Computed values

Compound & System & Theory & Remark & Result \\
\hline
grain-boundary diffusion of Cr along the (10$\bar{1}$2)[1$\bar{2}$10] symmetric tilt boundary of hcp Ru & - & RPBE & the same calculation in r2SCAN missed its lab check; may depend on the cell's width & change in diffusion activation energy from bulk to boundary (direction of lowest activation energy) -1.09 eV; lowest grain-boundary diffusion activation energy relative to bulk, including the segregation energy -1.54 eV \\
Si self-diffusion along the Σ9 (114)[1-10] symmetric tilt grain boundary in diamond-cubic Si & charge 0 & HSE06 hybrid DFT & not checked against measurements; not relaxed in its magnetic state & change in diffusion activation energy from bulk to boundary (direction of lowest activation energy) -1.67 eV \\